triclinic Zn3(AsO4)2·4H2O (P-1) by derived from the RPA on the volume (on r2SCAN's orbitals) -> density (RPA) 3.722 g cm⁻³